Calculated properties

aluminium nitride, oxygen-on-nitrogen substitution paired with a gallium-on-aluminum substitution (O_N–Ga_Al), charge 0, spin 1/2, about Cs symmetry, nucleus: Al with 4 N at 1.89 to 1.90 Å, 5.34 Å from the atom with the most spin, mean of 2 alike / DD-PBE0 on HSE06 geometries (remark: this charge is never the stable one) / e²qQ/h of ²⁷Al 1.46 MHz / atomic spin population (Voronoi partitioning) 0.003 electrons